First-principles data

Co4Cu (Immm, #71), (001) surface plane, 12.2-Å-thick slab
functional: MEAM (force field)
specific surface energy: 2.02 J m⁻²

AlInGa4P4As2 (Cm)
functional: HSE06@PBE
calculated energy gap: 1.99 eV